Calculated properties

PBE run on PbSiCSn [P3m1], at the lattice parameters of GeSiCSn finished: electronic DOS in a window of about ±0.2 eV centered on the Fermi energy = 0.318 states/eV per atom, average electron speed at the Fermi level = 4.186 10⁵ m/s
r²SCAN run on AuBi3 [P4/mmm] (remark: doubtful) finished: electronic DOS in a window of about ±0.2 eV centered on the Fermi energy = 0.386 states/eV per atom, average electron speed at the Fermi level = 11.79 10⁵ m/s, ΔE (vs. Fm-3m phase) = -110.9 meV/atom
rSCAN run on ordered Hf0.5Zr0.5N [P4/mmm], at p = 3 GPa finished: electronic DOS in a window of about ±0.2 eV centered on the Fermi energy = 0.300 states/eV per atom, average electron speed at the Fermi level = 10.36 10⁵ m/s
rev-vdW-DF2 run on ReSSe [P63mc], at 3 GPa finished: electronic DOS in a window of about ±0.2 eV centered on the Fermi energy = 0.715 states/eV per atom
PBEsol run on WCrS6 [P4/mmm] (remark: doubtful: the run may have ended in a false, metastable or unconverged electronic or spin state) finished: electronic DOS in a window of about ±0.2 eV centered on the Fermi energy = 0.915 states/eV per atom, max. atomic spin moment ms = 0.001 Bohr magnetons
PBEsol run on MnFePtCo5 [Pmmm], -3.6% uniaxial strain along [001], other dimensions held (remark: doubtful) finished: electronic DOS in a window of about ±0.2 eV centered on the Fermi energy = 1.543 states/eV per atom, spin polarization P close to the Fermi level = 10.17 %, energy difference ΔE with respect to the unstrained lattice = 16.55 meV/atom
PBEsol run on NbZrCN [R3m], on the lattice of HfZrCN finished: electronic DOS in a window of about ±0.2 eV centered on the Fermi energy = 0.347 states/eV per atom, average electron speed at the Fermi level = 6.383 10⁵ m/s
PBEsol run on Mn3Fe3Ge2 [P-6m2], [0001] axis strained uniaxially by -3% finished: electronic DOS in a window of about ±0.2 eV centered on the Fermi energy = 0.821 states/eV per atom, spin polarization P close to the Fermi level = 12.95 %, max. atomic spin moment ms = 1.705 Bohr magnetons, energy difference ΔE with respect to the unstrained lattice = 11.36 meV/atom, applied uniaxial stress (σ > 0 for tension) = -10.70 GPa
PBE run on NiAs-type BiRh finished: electronic DOS in a window of about ±0.2 eV centered on the Fermi energy = 0.659 states/eV per atom, average electron speed at the Fermi level = 5.978 10⁵ m/s, isotropically averaged Drude plasma energy = 6.065 eV, bare in-plane plasma frequency ωp,ab = 6.373 eV, Drude plasma energy ħω_p along the c axis = 5.396 eV, directionally averaged resistivity–mean free path product = 9.193 10⁻¹⁶ Ω m²
PBEsol run on Sr2Hg4TlIn [R-3m], [0001] axis strained uniaxially by -2.4% finished: electronic DOS in a window of about ±0.2 eV centered on the Fermi energy = 0.462 states/eV per atom, energy difference ΔE with respect to the unstrained lattice = 1.913 meV/atom, applied uniaxial stress (σ > 0 for tension) = -1.122 GPa
r2SCAN+D3(BJ) run on AgSb2Au [Cmmm], at p = 1.5 GPa finished: electronic DOS in a window of about ±0.2 eV centered on the Fermi energy = 0.363 states/eV per atom, average electron speed at the Fermi level = 12.91 10⁵ m/s
PBE+D3(BJ) run on MoReS3Se [P3m1], (0001)-plane biaxial strain: +1.5%, cell clamped out of plane finished: electronic DOS in a window of about ±0.2 eV centered on the Fermi energy = 0.475 states/eV per atom, energy difference ΔE with respect to the unstrained lattice = 4.918 meV/atom, mean in-plane stress σ∥ (positive = tensile) = 2.857 GPa
PBE run on TiNbSi2 [Pmmm] finished: electronic DOS in a window of about ±0.2 eV centered on the Fermi energy = 0.582 states/eV per atom, average electron speed at the Fermi level = 4.651 10⁵ m/s
PBE run on Mn2Ni4HgGe [R-3m] finished: electronic DOS in a window of about ±0.2 eV centered on the Fermi energy = 0.685 states/eV per atom, spin polarization P close to the Fermi level = -23.78 %, max. atomic spin moment ms = 3.531 Bohr magnetons
PBE+D2 run on alpha-SnO [P4/nmm], -1.6% biaxial strain in the (001) plane finished: electronic DOS in a window of about ±0.2 eV centered on the Fermi energy = 0.060 states/eV per atom
r2SCAN+rVV10 run on In2Ga [P-62m] finished: electronic DOS in a window of about ±0.2 eV centered on the Fermi energy = 0.469 states/eV per atom
PBE run on RuCu3 [C2/m] finished: electronic DOS in a window of about ±0.2 eV centered on the Fermi energy = 0.534 states/eV per atom, average electron speed at the Fermi level = 4.080 10⁵ m/s
r²SCAN run on ZrTi3Si3Ge [Pm], (001) in-plane biaxial strain of -1.2% finished: electronic DOS in a window of about ±0.2 eV centered on the Fermi energy = 0.278 states/eV per atom, energy difference ΔE with respect to the unstrained lattice = 4.176 meV/atom, mean in-plane stress σ∥ (positive = tensile) = -3.433 GPa
r²SCAN run on IrPt3GeSi3 [Pm] finished: electronic DOS in a window of about ±0.2 eV centered on the Fermi energy = 0.240 states/eV per atom
SCAN run on Mn [Im-3m], at p = 3 GPa finished: electronic DOS in a window of about ±0.2 eV centered on the Fermi energy = 1.639 states/eV per atom, average electron speed at the Fermi level = 2.994 10⁵ m/s, spin polarization P close to the Fermi level = 58.91 %, max. atomic spin moment ms = 0.873 Bohr magnetons [expt.: Mn (γ) at ambient pressure: ordered moment = 2.3 μB (for Mn, antiferromagnetic state)]
PBEsol run on AgGa [Pm-3m] finished: electronic DOS in a window of about ±0.2 eV centered on the Fermi energy = 0.362 states/eV per atom, C11 = 75.87 GPa, C12 = 87.27 GPa, C44 = 4.60 GPa
RPBE run on TiN, (001) in-plane biaxial strain of +2% finished: electronic DOS in a window of about ±0.2 eV centered on the Fermi energy = 0.460 states/eV per atom, average electron speed at the Fermi level = 6.594 10⁵ m/s, energy difference ΔE with respect to the unstrained lattice = 13.99 meV/atom, mean in-plane stress σ∥ (positive = tensile) = 10.55 GPa
PBEsol run on TiNbMoN3 [P3m1] finished: electronic DOS in a window of about ±0.2 eV centered on the Fermi energy = 0.440 states/eV per atom
PBE run on V2O5 [I4/mmm], at the lattice parameters of Ta2O5 finished: electronic DOS in a window of about ±0.2 eV centered on the Fermi energy = 0.411 states/eV per atom